r2SCAN meta-GGA gives In2Ga4PAs5 (Pmm2) (ε_[001] = -1.2%, uniaxial) a lowest optical phonon at the zone centre (negative if imaginary) of 51.56 cm⁻¹.

r2SCAN meta-GGA predicts that Pd3AgCu2 (P-3m1) (+2.4% shear strain between [11-20] and [0001]) has a lowest optical phonon at the zone centre (negative if imaginary) of 45.72 cm⁻¹.